DFT results

formula	symmetry	case	theory	remark	result	experiment
LuScS2BrCl	Pmm2	-	HSE06+D3	-	volume 26.5 Å³/atom	-
Cu3As	Pm-3m	-	PET-OMAD-S (machine-learned potential)	-	E_form 0.61 eV per atom	Cu3As (phase not stated): formation enthalpy = -11.715 kJ/mol (298.15 K)
ordered Sn0.5Ge0.25Si0.25	Pmm2	-	SevenNet-0 (machine-learned potential)	doubtful: it relaxed to a cell whose proportions differ from the given one's by over 8%	E_form 0.09 eV per atom	-
palmierite-type Sr3V2O8	-	ε_biax = -3.6% in the (0001) plane, all other strains zero	PBEsol	-	total energy per atom referenced to zero strain 21.82 meV per atom; average in-plane stress (σ_xx + σ_yy)/2 (tensile > 0) -7.692 GPa	-
NbVPt3Zn	I4/mmm	-	r²SCAN+SOC	-	E_form -0.64 eV per atom	-
ordered TaGe0.5Si1.5	C2	-	r²SCAN	-	volume 15.0 Å³/atom	-
Mg2PdAg	Fm-3m	-	WC+SOC	-	mean density of states in a window of roughly ±0.2 eV centred on E_F 0.330 states/eV per atom; mean carrier speed at the Fermi energy 10.94 10⁵ m/s	-
BaSr4N2S2	C2/m	-	r²SCAN+D3(BJ)	-	E_form -1.47 eV per atom	-
Hg2GeTe4	I-42m	-	r²SCAN+D3(BJ)-ATM	-	electron band mass 0.10 m0	-
AgCd2AlS4	I-42m	-	r²SCAN	-	lowest zone-centre optic mode frequency (negative when imaginary) 42.60 1/cm; average ε_∞ 5.338; direction-averaged n(0) 2.310	-
RuPtAl2	P4/mmm	-	vdW-DF-cx	-	E_form -0.92 eV per atom	-
TiNi2Si2	P4/mbm	-	LDA	-	mean density of states in a window of roughly ±0.2 eV centred on E_F 0.614 states/eV per atom; largest local spin magnetic moment μ_spin 0.000 μB	-